Calculated properties

1. NbSi2 (P6222), V on Nb's site, rich limits set by the pure elements or spontaneous vacancies, ignoring other compounds: RPBE on r2SCAN geometries (remark: not checked against measurements) solution energy (Nb-rich, V from bulk V) 0.46 eV, solution energy (Si-rich, V from bulk V) -1.11 eV
2. Ru₂Al₃ (I4/mmm, no. 139), Pᵢ, lowest-energy site, P coordinated by 2 Al and 4 Ru, P from PH₃ with H₂ as by-product: RPBE on rescaled r2SCAN geometries (remark: not checked against measurements) solution energy (without zero-point energy) 2.42 eV, solution energy (with zero-point energy from r2SCAN) 2.27 eV
3. Ti₂AlN (P6₃/mmc, no. 194), Agᵢ: r2SCAN meta-GGA (remark: not checked against measurements) solution energy (against bulk Ag) 2.53 eV
4. ZrSi2 (Cmcm), Cl trapped at a vacancy of Si, the lowest of the inequivalent Si sites, Cl next to 10 Si and 4 Zr, including the vacancy's formation, Cl taken from Cl2 gas, removed Si referred to the pure element: PBEsol on rescaled r2SCAN geometries (remark: not checked against measurements) solution energy (without zero-point energy) 1.34 eV, solution energy (with zero-point energy from r2SCAN) 1.35 eV
5. tungsten disilicide (I4/mmm, no. 139), K(W), chemical potentials bounded by the elemental phases or spontaneous vacancy formation, competing compounds not considered: r2SCAN meta-GGA (remark: not checked against measurements; may not be converged with the cell's size) solution energy (W-rich, K from bulk K) 8.39 eV, solution energy (Si-rich, K from bulk K) 7.45 eV
6. titanium carbide (Fm3̄m, no. 225), Fe(C), chemical potentials bounded by the elemental phases or spontaneous vacancy formation, competing compounds not considered: RPBE on r2SCAN geometries (remark: not checked against measurements) solution energy (Ti-rich, Fe from bulk Fe) 3.94 eV, solution energy (C-rich, Fe from bulk Fe) 4.44 eV
7. tantalum hemicarbide (P3̄m1, no. 164), Cd(C): r2SCAN meta-GGA (remark: not checked against measurements) solution energy (against bulk Cd and diamond) 9.83 eV
8. iridium monosilicide (Pnma, no. 62), Co(Si), chemical potentials bounded by the elemental phases or spontaneous vacancy formation, competing compounds not considered: optB86b-vdW on r2SCAN geometries (remark: not checked against measurements) solution energy (Ir-rich, Co from bulk Co) 1.63 eV, solution energy (Si-rich, Co from bulk Co) 2.92 eV
9. vanadium nitride (P6̄m2, no. 187), Snᵢ: r2SCAN meta-GGA (remark: not checked against measurements; it pushes an atom of V off its site) solution energy (against bulk Sn) 15.82 eV
10. tantalum nitride (P6̄2m, no. 189), iodine trapped by the tantalum vacancy, energetically preferred Ta site, I adjacent to 3 N and 1 Ta, includes forming the vacancy, I2 gas as the iodine source, removed atom going to pure tantalum: PBEsol on rescaled r2SCAN geometries (remark: not checked against measurements) solution energy (without zero-point energy) 7.23 eV, solution energy (with zero-point energy from r2SCAN) 7.25 eV
11. extra Ag atom in amorphous fluorosilicate glass (SiOF) with 7% F, in charge state -1, EF = (E_VBM + E_CBM)/2, averaged over the most favourable site per cell: HSE06 on r2SCAN geometries (remark: not checked against measurements; the glass is a bond-switching model) solution energy (against a free Ag atom) 2.74 eV
12. OsAl (Pm3̄m, no. 221), K(Al): PBEsol on r2SCAN geometries (remark: not checked against measurements) solution energy (against bulk K and bulk Al) 8.25 eV